Calculated properties

3C-SiC (space group F-43m), substitutional Mn on the C site, charge +1, 2 unpaired electrons, Mn relaxed off the site, like an interstitial beside a vacancy, no free-carrier scattering, 1e20 defects/cm³ by PBEsol (partly with r²SCAN force constants) + T-matrix and Boltzmann transport (remark: the same calculation in r2SCAN missed its lab check on dopants that give free carriers; the defect's scattering is probably a little low; leaves out scattering by the defect's spin or reorientation; from a small supercell, whose images affect the defect strongly) -> ⟨τph-def⁻¹⟩ at 2 THz (IFC perturbation only) 0.48 ns⁻¹, ⟨τph-def⁻¹⟩ at 3 THz (IFC perturbation only) 3.2 ns⁻¹, ⟨τph-def⁻¹⟩ at 4 THz (IFC perturbation only) 17 ns⁻¹, ⟨τph-def⁻¹⟩ at 6 THz (IFC perturbation only) 180 ns⁻¹, ⟨τph-def⁻¹⟩ at 8 THz (IFC perturbation only) 170 ns⁻¹, ⟨τph-def⁻¹⟩ at 12 THz (IFC perturbation only) 150 ns⁻¹